Formula & Space group & Case & Functional & Remark & Substitution energy E$_{sub}$ [eV] \\
\hline
InAsS & P2$_{1}$/m & point defect Ge$_{\mathrm{In}}$, 1-in-8 replacement & DFT (r2SCAN) & doubtful: it relaxed to a cell whose proportions differ from the given one's by over 8% & 1.27 \\
KAs$_{2}$ & C2/m & point defect Sr$_{\mathrm{K}}$, 1-in-12 replacement & PET-MAD-S 1.6 (machine-learned potential) & - & -0.54 \\
Ag$_{2}$CO$_{3}$ & P2$_{1}$/m & point defect Ni$_{\mathrm{C}}$, 1-in-6 replacement & SOGGA11 & doubtful: it includes the strain energy of another functional's geometry & 4.24 \\
ScHfPd4Ga2 & P-6m2 & W substituting for Hf, 1 in 4 & DFT (r2SCAN) & - & 3.37 \\
rhombohedral LaAlO3 & R-3c & Mo substituting for Al, 1 in 8 & r2SCAN+rVV10 & - & 4.99 \\
Mg$_{2}$La$_{3}$Ag & P4/mmm & point defect Cu$_{\mathrm{Ag}}$, 1-in-4 replacement & r2SCAN+SOC & - & 0.40 \\
NaH$_{3}$N$_{2}$C$_{2}$O$_{3}$ & P2$_{1}$/m & point defect F$_{\mathrm{O}}$ (site 1 of 3), 1-in-12 replacement & DFT (PBEsol) & - & 0.10 \\
ZrSeTe & Cm & point defect Cl$_{\mathrm{Te}}$ (site 1 of 4), 1-in-12 replacement & PET-OMat-S (machine-learned potential) & doubtful: it includes the strain energy of another functional's geometry & -1.55 \\
2H-SnS$_{2}$ & - & point defect Ni$_{\mathrm{Sn}}$, 1-in-9 replacement & hybrid DFT (HSE06) & doubtful: it includes the strain energy of another functional's geometry & 1.10 \\
stannite Cu$_{2}$CdGeSe$_{4}$ & - & point defect Sn$_{\mathrm{Se}}$, 1-in-16 replacement & DFT (r2SCAN) & - & 2.20 \\
NaUO3 & Pnma & Cl substituting for O (4-fold site), 1 in 24 & DFT (PBEsol) & doubtful & 3.16 \\
Ca2PtGe3 & P6/mmm & Ba substituting for Ca (next to 8 Ge and 4 Pt), 1 in 8 & PET-OMAD-S (machine-learned potential) & - & 0.33 \\